First-principles data

With ωB97M-V/C-PCM//B3LYP-D4, we obtain for the aqueous oxidation of the Si-Si bond of Si(NH2)3-SiH3 (a cluster model of silicon-rich nitride) by HO2⁻ (3 further explicit waters, etchant at 1 mol/L, multistep oxidation) (remark: this method missed its lab check) a Δ‡G at 25 °C (greatest increase from the reactants or any preceding local minimum) of 38.2 kJ mol⁻¹ and a base-10 logarithm of the per-bond Eyring rate in s⁻¹ at 25 °C and an etchant concentration of 1 mol L⁻¹ of 6.1. Calculations on the gas-phase dissociative electron attachment e⁻ + TiCl4(thf) → TiCl3(thf)⁻ + Cl (thf: tetrahydrofuran) with ωB97M-V//ωB97X-D3(BJ) (remark: not checked against measurements; far from the other functionals) yield a thermodynamic threshold (T = 0 K) of 1.40 eV. Calculations on polar orthorhombic (Pca21) ZrO2 with N on 3.12% of the anion sites and compensating vacancies on 1.56% of the O sites ((001) film at -2% biaxial strain, Zr32O61N2 cell, lowest unconstrained path found for polarization reversal in 32 formula units) with HSE06 on r²SCAN+rVV10 geometries yield a calculated band gap (at the transition state) of 4.86 eV. Calculations on Ge-N scission by HCl at an oxidized Ge nitride surface (aqueous, cluster model GeF3-NHGe(OH)3) (3 further explicit waters, etchant at 1 mol/L, its parts already together, associative path) with ωB97M-V/SMD//B3LYP-D4 (remark: this method missed its lab check; no saddle was found, so a constrained structure stands in for it) yield a ΔG(TS5, Ge-N breaking) at 25 °C relative to separated reactants of -20.4 kJ mol⁻¹.